- Ga_Si at the a-Ti0.50(Si,Ge)0.50/Si0.5Ge0.5 contact (sample 4, plane 4, site 1, neighbours: 1 Ge, 3 Si): DFT-r2SCAN dopant-induced volume change 0.0889 Å3, residual energy (dopant removed) 0.00088 eV, absolute value of the volume change that persists after the dopant is removed 0.57 Å3
- S for Si in plane 1 (site 1, with 4 Si as neighbours) at a contact of amorphous Ti0.33Si0.67 on Si, sample 2: DFT-r2SCAN dopant-induced volume change 5.58 Å3, residual energy (dopant removed) 0.00071 eV, absolute value of the volume change that persists after the dopant is removed 0.23 Å3
- Se_Si at the a-Ti0.33(Si,Ge)0.67/Si0.5Ge0.5 contact (sample 4, plane 4, site 1, neighbours: 1 Ge, 3 Si): DFT-r2SCAN dopant-induced volume change 9.28 Å3, residual energy (dopant removed) 0.00089 eV, absolute value of the volume change that persists after the dopant is removed 0.16 Å3
- P for Si in plane 5 (site 3, with 4 Si as neighbours) at a contact of amorphous Ti0.50(Si,Ge)0.50 on Si0.5Ge0.5, wide sample 4: DFT-r2SCAN dopant-induced volume change -0.0326 Å3, residual energy (dopant removed) -0.00068 eV, absolute value of the volume change that persists after the dopant is removed 0.25 Å3
- a-Co0.50Si0.50/Si interface model 3 with Al_Si in plane 3 (site 4, 4 Si in the first shell): DFT-r2SCAN dopant-induced volume change 2.73 Å3, residual energy (dopant removed) -0.022 eV, absolute value of the volume change that persists after the dopant is removed 0.54 Å3
- In for Si in plane 2 (site 1, with 3 Ge and 1 Si as neighbours) at a contact of amorphous Ti0.50(Si,Ge)0.50 on Si0.5Ge0.5, sample 10: DFT-r2SCAN dopant-induced volume change 6.36 Å3, residual energy (dopant removed) -0.0019 eV, absolute value of the volume change that persists after the dopant is removed 0.16 Å3
- a-Ti0.33Si0.67/Si interface model 2 with Se_Si in plane 1 (site 1, 4 Si in the first shell): DFT-r2SCAN dopant-induced volume change 8.91 Å3, residual energy (dopant removed) 0.00024 eV, absolute value of the volume change that persists after the dopant is removed 0.054 Å3
- Ga for Si in plane 5 (site 3, with 4 Si as neighbours) at a contact of amorphous Ti0.50Si0.50 on Si, wide sample 3: DFT-r2SCAN dopant-induced volume change 2.09 Å3, residual energy (dopant removed) -0.00026 eV, absolute value of the volume change that persists after the dopant is removed 0.16 Å3
- Sb-on-Si substitution with 7 Ti and 3 Si neighbours in the film of the a-Ti0.50Si0.50-on-Si contact (site 4, sample 3): DFT-r2SCAN dopant-induced volume change 8.54 Å3, residual energy (dopant removed) 0.00060 eV, absolute value of the volume change that persists after the dopant is removed 0.19 Å3
- As_Ge at the a-Ti0.33(Si,Ge)0.67/Si0.5Ge0.5 interface (layer 1, site 3, neighbors: 1 Ti + 2 Ge + 1 Si, sample 2): DFT-r2SCAN dopant-induced volume change 1.61 Å3, residual energy (dopant removed) 0.00017 eV, absolute value of the volume change that persists after the dopant is removed 0.16 Å3
- As for Si in plane 1 (site 1, with 1 Co and 3 Si as neighbours) at a contact of amorphous Co0.50Si0.50 on Si, sample 2: DFT-r2SCAN dopant-induced volume change 4.09 Å3, residual energy (dopant removed) 0.00060 eV, absolute value of the volume change that persists after the dopant is removed 0.059 Å3
- P for Si in plane 3 (site 1, with 4 Si as neighbours) at a contact of amorphous Co0.50Si0.50 on Si, sample 2: DFT-r2SCAN dopant-induced volume change -0.632 Å3, residual energy (dopant removed) 0.00013 eV, absolute value of the volume change that persists after the dopant is removed 0.030 Å3
- In dopant occupying void site 1, surrounded by 2 Ti and 8 Si atoms, in the film of amorphous-Ti0.50Si0.50-on-Si contact sample 1: DFT-r2SCAN dopant-induced volume change 19.1 Å3, residual energy (dopant removed) 0.00066 eV, absolute value of the volume change that persists after the dopant is removed 0.10 Å3
- As for Si in plane 1 (site 7, with 1 Ti and 3 Si as neighbours) at a contact of amorphous Ti0.50Si0.50 on Si, wide sample 5: DFT-r2SCAN dopant-induced volume change 3.08 Å3, residual energy (dopant removed) 0.0023 eV, absolute value of the volume change that persists after the dopant is removed 0.078 Å3
- S_Si at the a-Ti0.50(Si,Ge)0.50/Si0.5Ge0.5 contact (sample 11, plane 1, site 1, neighbours: 2 Ge, 2 Si): DFT-r2SCAN dopant-induced volume change -0.559 Å3, residual energy (dopant removed) 0.00018 eV, absolute value of the volume change that persists after the dopant is removed 0.085 Å3
- aluminum impurity occupying germanium site 3 in plane 5, surrounded by 1 Ge and 3 Si, at an amorphous Ti0.50(Si,Ge)0.50 contact on Si0.5Ge0.5 (sample 13): DFT-r2SCAN dopant-induced volume change -2.56 Å3, residual energy (dopant removed) 7e-05 eV, absolute value of the volume change that persists after the dopant is removed 0.16 Å3